| Compound | Symmetry | observed | Method | Result |
|---|---|---|---|---|
| cubic Cu₃N | - | density 5.84 g/cm³ (D0_9) | r2SCAN | volumetric mass density 6.26 g cm⁻³; formation energy with respect to competing phases 242 meV atom⁻¹; cohesive energy per atom 3.88 eV atom⁻¹ |
| ScNiAs | F-43m, cubic | - | r2SCAN | volumetric mass density 6.10 g cm⁻³; formation energy with respect to competing phases 7 meV atom⁻¹; cohesive energy per atom 4.93 eV atom⁻¹ |
| Cu₂MgO₄ | C2/c, monoclinic | - | LDA | volumetric mass density 4.77 g cm⁻³ |
| SrAl₂Se₄ | Cccm, orthorhombic | - | r2SCAN+rVV10 | volumetric mass density 4.09 g cm⁻³; formation energy with respect to competing phases -74 meV atom⁻¹; cohesive energy per atom 4.36 eV atom⁻¹ |
| Sc₂Fe₂SiP | Pmc2₁, orthorhombic | - | r2SCAN | volumetric mass density 4.81 g cm⁻³; formation energy with respect to competing phases 19 meV atom⁻¹; cohesive energy per atom 5.09 eV atom⁻¹; density of states at the Fermi energy 0.29 per eV per atom |
| Cs₃MnCl₅ | I4/mcm, tetragonal | density 3.35 g/cm³ (Cs3CoCl5 type, directly measured) | r2SCAN+U | volumetric mass density 3.28 g cm⁻³; formation energy with respect to competing phases 6 meV atom⁻¹ |
| MgBe₂Nb₂S₆ | Pc, monoclinic | - | r2SCAN | volumetric mass density 3.77 g cm⁻³; formation energy with respect to competing phases 24 meV atom⁻¹; cohesive energy per atom 4.97 eV atom⁻¹ |
| CrS | P42/mmc | CrS (monoclinic, C2/c): density 4.09 g/cm³ (theoretical density); CrS (phase not stated): cohesive energy 824 kJ/mol (heats of formation) | r2SCAN | volumetric mass density 3.46 g cm⁻³; cohesive energy per atom 4.01 eV atom⁻¹ |
| Bi3Te3BrCl2 | P63cm | - | r2SCAN+rVV10 | volumetric mass density 6.32 g cm⁻³; formation energy with respect to competing phases 2 meV atom⁻¹; cohesive energy per atom 2.80 eV atom⁻¹ |
| NH4Br | P4/nmm | NH4Br (cubic, Pm-3m): density 2429 kg/m³, or 2.429 g/cm³ (298 K) | PBE | volumetric mass density 2.13 g cm⁻³; formation energy with respect to competing phases -239 meV atom⁻¹; cohesive energy per atom 3.16 eV atom⁻¹ |
| Y2GeI2 | R-3m | - | r2SCAN+rVV10 | volumetric mass density 5.16 g cm⁻³; formation energy with respect to competing phases -57 meV atom⁻¹; cohesive energy per atom 4.58 eV atom⁻¹ |
| ErAu2 | I4/mmm | - | PBE | volumetric mass density 14.97 g cm⁻³; formation energy with respect to competing phases -85 meV atom⁻¹; density of states at the Fermi energy 0.35 per eV per atom |
| V7Be | Pm-3 | - | PBE | volumetric mass density 5.85 g cm⁻³; formation energy with respect to competing phases 59 meV atom⁻¹; cohesive energy per atom 5.16 eV atom⁻¹; density of states at the Fermi energy 1.53 per eV per atom |
| Li₂CoBr₂Cl₂ | Pm, monoclinic | - | r2SCAN+rVV10 | volumetric mass density 3.54 g cm⁻³; formation energy with respect to competing phases 28 meV atom⁻¹; cohesive energy per atom 3.43 eV atom⁻¹ |
| LuPt2Sn2 | P63/mmc | - | r2SCAN | volumetric mass density 12.08 g cm⁻³; formation energy with respect to competing phases 22 meV atom⁻¹; cohesive energy per atom 5.34 eV atom⁻¹; density of states at the Fermi energy 0.48 per eV per atom |
| Ag₇GeO₄ | F-43m, cubic | - | r2SCAN | volumetric mass density 6.74 g cm⁻³; cohesive energy per atom 3.28 eV atom⁻¹; density of states at the Fermi energy 0.572 per eV per atom |
| K2Mn2FeS4 | Ibam | - | r2SCAN+rVV10 | volumetric mass density 3.12 g cm⁻³; cohesive energy per atom 4.05 eV atom⁻¹ |
| BaSr₅Sn₃ | Imm2, orthorhombic | - | PBE | volumetric mass density 3.87 g cm⁻³; formation energy with respect to competing phases 49 meV atom⁻¹; cohesive energy per atom 2.75 eV atom⁻¹ |
| VRh₂Al₂ | P4mm, tetragonal | - | r2SCAN | volumetric mass density 7.70 g cm⁻³; cohesive energy per atom 5.44 eV atom⁻¹; density of states at the Fermi energy 0.286 per eV per atom |
| GdTiSbO₆ | P312, trigonal | - | r2SCAN+U | volumetric mass density 6.10 g cm⁻³; formation energy with respect to competing phases 14 meV atom⁻¹ |
| YFeCo₃B | P6/mmm, hexagonal | - | r2SCAN | volumetric mass density 7.31 g cm⁻³; formation energy with respect to competing phases 74 meV atom⁻¹; cohesive energy per atom 5.11 eV atom⁻¹; density of states at the Fermi energy 0.69 per eV per atom |
| CsNiO₂ | I-42d, tetragonal | - | r2SCAN | volumetric mass density 5.30 g cm⁻³; cohesive energy per atom 3.99 eV atom⁻¹ |
| AuThNTe | P4/nmm, tetragonal | - | r2SCAN | volumetric mass density 10.78 g cm⁻³; formation energy with respect to competing phases 101 meV atom⁻¹; cohesive energy per atom 5.31 eV atom⁻¹ |
| Rb₃TlO₃ | C2/m, monoclinic | - | PBE | volumetric mass density 5.02 g cm⁻³; formation energy with respect to competing phases 11 meV atom⁻¹; cohesive energy per atom 3.01 eV atom⁻¹ |
| Sr2CuMnO3S | P4/nmm | - | r2SCAN | volumetric mass density 5.29 g cm⁻³; formation energy with respect to competing phases 39 meV atom⁻¹; cohesive energy per atom 5.00 eV atom⁻¹; density of states at the Fermi energy 0.13 per eV per atom |
| NdFeO₃ | R-3c, rhombohedral | NdFeO3 (Pnma): density 6.96 g/cm³ (single crystal, X-ray density, X-ray diffraction) | r2SCAN | volumetric mass density 7.00 g cm⁻³; formation energy with respect to competing phases 22 meV atom⁻¹ |
| CaTcO₃ | Pm-3m, cubic | - | r2SCAN | volumetric mass density 5.14 g cm⁻³; formation energy with respect to competing phases 120 meV atom⁻¹; cohesive energy per atom 5.69 eV atom⁻¹ |
| Rb5Tl2In2I9 | P-6m2 | - | r2SCAN | volumetric mass density 4.29 g cm⁻³; formation energy with respect to competing phases 22 meV atom⁻¹; cohesive energy per atom 2.56 eV atom⁻¹ |
| CsKMo₂F₆ | F-43m, cubic | - | r2SCAN+U | volumetric mass density 4.16 g cm⁻³; formation energy with respect to competing phases 294 meV atom⁻¹ |
| Cs₂LiSbS₄ | C2, monoclinic | - | PBE | volumetric mass density 3.13 g cm⁻³; formation energy with respect to competing phases 0 meV atom⁻¹; cohesive energy per atom 3.16 eV atom⁻¹ |
| Rb2CrF4 | P4/mmm | - | r2SCAN+U | volumetric mass density 3.37 g cm⁻³; formation energy with respect to competing phases 82 meV atom⁻¹ |
| Rb₃TaSe₄ | I-43m, cubic | - | PBE | volumetric mass density 4.14 g cm⁻³; cohesive energy per atom 3.74 eV atom⁻¹ |